Calculated properties

We ran r2SCAN+rVV10 on the reaction Si-H* + HfCl4 → Si-HfCl3* + HCl (ligand exchange on a hydrogen-ended surface) on Si(111), with one H on each top Si atom (1.15 nm² cell) and found that its TS distance between the H and Cl atoms that become bonded is 1.39 Å, its TS distance between the Hf and Si atoms that become bonded is 2.87 Å, its transition-state interatomic distance of the Si–H bond broken in the reaction is 2.20 Å, its transition-state interatomic distance of the Hf–Cl bond broken in the reaction is 2.68 Å and its minimum possible magnitude of the imaginary frequency at the saddle point is 174 1/cm.